Simulation summary

formula, symmetry, method, r2SCAN BTE coherent share of κ_lat at 300 K [%], r2SCAN Boltzmann-transport lattice thermal conductivity anisotropy (highest/lowest direction) at 300 K, smallest principal value of the lattice thermal conductivity tensor at 300 K calculated with the r²SCAN functional [W m⁻¹ K⁻¹], "average frequency-normalised phonon linewidth at 300 K (Boltzmann transport, r2SCAN) [%]", mean κ_lat at T = 300 K obtained by solving the phonon Boltzmann equation with r2SCAN force constants [W m⁻¹ K⁻¹]
HoScS3, Pnma, Boltzmann equation in r²SCAN, 14.46, 1.22, 1.90, 2.71, 2.07